Calculated properties

Formula	Symmetry	Functional	Result
W7Ti	R-3m, rhombohedral	r2SCAN	3d orbital population per Ti atom (occupied states) 2.9; DOS-weighted average of E − E_F over occupied Ti 3d states -1.69 eV; 5d orbital population per W atom (occupied states) 5.0; DOS-weighted average of E − E_F over occupied W 5d states -2.74 eV
ErNaCl4	P2/c, monoclinic	r2SCAN+rVV10	5d orbital population per Er atom (occupied states) 1.6; 3p orbital population per Cl atom (occupied states) 5.5; DOS-weighted average of E − E_VBM over occupied Cl 3p states -1.31 eV
LaMn3Sc4O12	Im-3	r2SCAN+U	3d orbital population per Sc atom (occupied states) 1.2; DOS-weighted average of E − E_VBM over occupied Sc 3d states -2.54 eV; 2p orbital population per O atom (occupied states) 5.0; DOS-weighted average of E − E_VBM over occupied O 2p states -2.03 eV
Y2BaF8	I-42m, tetragonal	r2SCAN	5p orbital population per Ba atom (occupied states) 5.9; DOS-weighted average of E − E_VBM over occupied Ba 5p states -7.85 eV; 4d orbital population per Y atom (occupied states) 1.0; DOS-weighted average of E − E_VBM over occupied Y 4d states -1.64 eV; 2p orbital population per F atom (occupied states) 5.6; DOS-weighted average of E − E_VBM over occupied F 2p states -0.95 eV